First-principles data

According to r2SCAN, a (10$\bar{1}$1)-oriented CeMgZr$_3$N$_6$ surface (R3m, No. 160) has a surface energy γ of 1.50 J/m².
According to r2SCAN, the (0001) surface of Cu3Ti4Te8 (P-3m1) has a surface energy γ of 0.24 J/m².
At the r2SCAN level, a (112)-oriented Sr$_2$MgPt$_2$ surface (Immm, No. 71) shows a surface energy γ of 0.75 J/m².
At the r2SCAN level, a (110)-oriented Mo$_2$Be$_3$Si surface (P4$_3$32, No. 212) shows a surface energy γ of 2.58 J/m².
According to r2SCAN, the (011) surface of Ba2Pd3PtTl2In2 (Pm) has a surface energy γ of 0.77 J/m².
According to r2SCAN+U, a (100)-oriented Cu$_3$Ge$_2$Ta$_2$O$_{12}$ surface (Pn$\bar{3}$, No. 201) has a surface energy γ of 1.25 J/m².
According to r2SCAN, a (001)-oriented PdSnTe surface (Pbca, No. 61) has a surface energy γ of 0.38 J/m².
At the r2SCAN level, a (100)-oriented Pd$_6$In$_2$B surface (Fm$\bar{3}$m, No. 225) shows a surface energy γ of 1.44 J/m².